Calculated properties

## homogeneous gas-phase protolytic reaction between SiH2(OCH3)2 and H2 producing SiH3OCH3 and CH3OH
PW6B95-D3(BJ)//ωB97X-D3(BJ) results
remark: the same calculation in ωB97M-V missed its lab check on activation energies
enthalpy of activation at 298 K (singlet pathway, from separated reactants): 212.0 kJ/mol

## gas-phase conversion of GeCl4 to GeCl3SiCl3 via silylation by Si2Cl6 with release of SiCl4
ωB97M-V//ωB97X-D3(BJ) results
remark: not checked against measurements
enthalpy of activation at 298 K (singlet pathway, from separated reactants): 297.9 kJ/mol

## homogeneous gas-phase protolytic reaction between In(CH3O)(CH3)2 and CH3OH producing In(CH3O)2(CH3) and CH4
CCSD(T)//ωB97X-D3(BJ) results
remark: the same calculation in ωB97M-V missed its lab check on activation energies; its basis overbinds saddles with such heavy atoms, so the barrier is probably too low
enthalpy of activation at 298 K (singlet pathway, from separated reactants): 48.4 kJ/mol

## gas-phase conversion of Mo(CH2CHCH2)4 to Mo(CH2CHCH2)3(SiH3) via silylation by SiH4 with release of CH3CHCH2
r2SCAN-D4//ωB97X-D3(BJ) results
remark: not checked against measurements; part of the path wasn't followed, so the barrier may be higher
enthalpy of activation at 298 K (singlet pathway, from separated reactants): 99.3 kJ/mol

## the gas-phase abstraction Ru(cymene)(chd) + CH3 → Ru(cyclo[C(CH(CH2)(CH3))CHCHC(CH3)CHCH])(chd) + CH4, chd: 1,3-cyclohexadiene, cymene: p-cymene
r2SCAN-D4//ωB97X-D3(BJ) results
remark: the same calculation in ωB97M-V missed its lab check on activation energies
enthalpy barrier at 298 K with respect to the free reactants on the doublet potential energy surface: 38.4 kJ/mol

## gas-phase protolytic ligand exchange between WCl6 and (CH3)3CNH2 forming W((CH3)3CNH)Cl5 and HCl
PBE0-D3(BJ)//ωB97X-D3(BJ) results
remark: the same calculation in ωB97M-V missed its lab check on activation energies
enthalpy of activation at 298 K (singlet pathway, from separated reactants): 78.5 kJ/mol

## Rh(Me-amd)(CO)2(g) + NH2(g) → Rh(CH3NC(CH2)NCH3)(CO)2(g) + NH3(g), Me-amd: N,N'-dimethylacetamidinate
ωB97M-V//ωB97X-D3(BJ) results
remark: this method missed its lab check on activation energies
enthalpy barrier at 298 K with respect to the free reactants on the doublet potential energy surface: 28.5 kJ/mol